Simulation summary

LDA gives Sr4Mg4GaSn3 [Pm] (remark: doubtful: it includes the strain energy of another functional's geometry) an energy relative to the composition-weighted average of SrMgSn and SrMgGa in their Pnma forms of 2.603 meV atom⁻¹.